Computed values

## the reaction Rh(EtCp)(chd)* + O* → Rh(cyclo[CH2CHCHCHCHCH])(EtCp)* + OH* on Rh(211) precovered with 7.9 O per nm², 1.78 nm² cell, chd: 1,3-cyclohexadiene
harmonic transition-state theory on rev-vdW-DF2 results
remark: this method missed its lab check on clean surfaces' barriers; the layer rearranges into a higher form than its reference, and a lower one may exist; an adsorbate's ring lies on the surface, and has nearly left its metal; the surface itself rearranges; the barrier may be too low, as DFT didn't follow the whole path; may be too fast, as any rise to the separated fragments isn't counted
log10(k<sub>f</sub>/s⁻¹) at 200 °C, per site at unit coverages: 9.1
log10(k<sub>f</sub>/s⁻¹) at 300 °C, per site at unit coverages: 9.8
log10(k<sub>f</sub>/s⁻¹) at 400 °C, per site at unit coverages: 10.3